First-principles data

Within r2SCAN+U, KCrCl3 (space group Pbam, orthorhombic) is found to have a volume of 24.6 Å³ per atom.

monoclinic potassium trifluorochromate(II) was studied in r2SCAN+U, where its theoretical least direct gap equals 2.10 eV.